Calculated properties

- rubidium erbium chloride Rb2ErCl5 [Pnma]: r2SCAN+rVV10 D_calc 3.55 g cm⁻³, energy above the lowest-energy combination of other phases 8 meV per atom